Computed values

r2SCAN run on silicon (Si) (#227), slip by 1/6[11-2] on (111), in the glide set, with 2×10²⁰ free electrons per cm³ finished: length of the slip vector, b = 2.223 angstrom